Crystal	Symmetry	Case	Method	Remark	O 1s XPS binding energy shift from the pristine host (initial-state approximation, one atom 1.6 Å away from the defect center) [eV]	O 1s XPS binding energy shift from the pristine host (initial-state approximation, one atom 1.9 Å away from the defect center) [eV]	O 1s XPS binding energy shift from the pristine host (initial-state approximation, one atom 2.8 Å away from the defect center) [eV]	O 1s XPS binding energy shift from the pristine host (initial-state approximation, one atom 2.9 Å away from the defect center) [eV]	O 1s XPS binding energy shift from the pristine host (initial-state approximation, one atom 3.2 Å away from the defect center) [eV]	Initial-state O 1s BE shift vs. pristine bulk (one atom at 3.3 Å from the defect center, lower-valued of 2 distinct environments there) [eV]
monoclinic HfO2	P21/c	C on O's site next to Sr on Hf's site, charge +2, on the O site with 3 Hf at 2.04 to 2.14 Å	r²SCAN	such values missed their lab check	2.77	-0.05	-0.30	0.00	-0.11	-0.11